According to PBEsol, Ti5Mo4 [P-3m1] (+1.2% biaxial strain parallel to (10-10)) has a density of states within about 0.2 eV of the Fermi level of 1.252 states/eV per atom, an energy relative to the unstrained cell of 2.396 meV/atom and a mean in-plane stress, positive in tension of 2.088 GPa.